Compound & Symmetry & Case & Theory & Remark & Result \\
\hline
La8P4Se3 & #12 & - & r²SCAN & - & ρ_calc 5.487 g cm⁻³; mean distance to the closest neighbouring atom 2.987 angstrom; lattice parameter along the a axis 12.10 angstrom; unit cell dimension b 12.13 angstrom; cell parameter along the c axis 8.558 angstrom; conventional-cell β 134.8 degrees \\
H4CdCN2OCl2 & P-1 & Se substituting for Cl (2-fold site), 1 in 8 & r²SCAN+rVV10 & - & total magnetization of the cell 1 μB; largest single-site spin moment (m_max) 0.476 μB \\
AuCoO2 & #194 & Ni substituting for Co (Ni_Co), 1 in 8 & HSE & doubtful & theoretical widest DOS gap near the Fermi level EF 0.738 eV \\
Ni17Si & #187 & far pair & GGA-PBEsol & - & near-Fermi-level density of states (DOS, window half-width ≈ 0.4 eV) 1.513 states/eV per atom; spin polarization near EF -55.85 %; total magnetization of the cell 17.01 μB; largest single-site spin moment (m_max) 0.658 μB; pair interaction energy (negative = attractive) -0.092 eV \\
ScCu2InO4 & #12 & Ag substituting for Cu (Ag_Cu) (site 2 of 3), 1 in 8 & HSE & doubtful: it includes the strain energy of another functional's geometry & substitution energy 0.85 eV \\
Mg3Y3IrPt2 & #157 & neutral Mg-site vacancy (V_Mg), 27-atom cell, from the pure elements & r²SCAN+rVV10 & - & formation enthalpy 1.77 eV \\
Ca2HgBr6 & #12 & neutral Hg-on-Ca antisite (Hg_Ca), 27-atom cell, from the pure elements & HSE06+D3(BJ) & doubtful: it includes the strain energy of another functional's geometry & formation enthalpy 5.30 eV \\
Hf2GeSb & #160 & - & BEEF-vdW & - & near-Fermi-level density of states (DOS, window half-width ≈ 0.4 eV) 0.517 states/eV per atom \\
WMoGeSi3 & #123 & Fe substituting for W (Fe_W) (next to 2 Ge and 8 Si), 1 in 8 & r²SCAN+rVV10 & - & near-Fermi-level density of states (DOS, window half-width ≈ 0.4 eV) 0.127 states/eV per atom; spin polarization near EF 12.15 %; total magnetization of the cell 1.993 μB; largest single-site spin moment (m_max) 2.039 μB \\
K3Nb2BiO9 & #164 & neutral Nb-site vacancy (V_Nb), 30-atom cell & r²SCAN & - & total magnetization of the cell 5 μB \\
MgZn3Se3Te & P3m1 & (11-20) surface, 6.2 Å film & HSE & - & E_vac − E_CBM 3.16 eV \\
La2Ta4SiGe3C2 & #107 & - & r²SCAN & - & formation enthalpy -0.66 eV/atom \\